DFT results

Task: estimate the HISS+SOC result for the HgAsP(11-20) surface in No. 160 (7.0-Å-thick slab) (remark: doubtful: it includes the strain energy of another functional's geometry).
Answer: surface energy σ 0.26 J/m^2

Q: What does HSE06 hybrid DFT give for the Pb3SnS4(010) surface in No. 12 (6.2-Å-thick slab) (remark: doubtful: it includes the strain energy of another functional's geometry)?
A: The surface energy σ is 0.51 J/m^2.

Task: estimate the DFT (PBEsol) result for the In2AlSb3(010) surface in No. 8 (5.8-Å-thick slab).
Answer: surface energy σ 0.27 J/m^2

Task: estimate the HSE06 hybrid DFT result for the Zr6MoAg(100) surface in No. 12 (9.3-Å-thick slab) (remark: doubtful: it includes the strain energy of another functional's geometry).
Answer: surface energy σ 1.57 J/m^2

Task: estimate the HSE06 hybrid DFT result for the WRu3CoSi5(110) surface in No. 99 (6.2-Å-thick slab) (remark: doubtful: it includes the strain energy of another functional's geometry).
Answer: surface energy σ 1.60 J/m^2

Task: estimate the DFT (PBEsol) result for the (001) surface of marcasite-type NiSe2 in Pnnm (5.4 Å film).
Answer: surface energy σ 0.55 J/m^2

Q: What does HISS give for the PbClBr(110) surface in No. 62 (7.8-Å-thick slab) (remark: doubtful: it includes the strain energy of another functional's geometry)?
A: The surface energy σ is 0.14 J/m^2.

Q: What does r2SCAN meta-GGA give for the Mg2Au3Cu(010) surface in No. 65 (20.2-Å-thick slab)?
A: The surface energy σ is 0.99 J/m^2.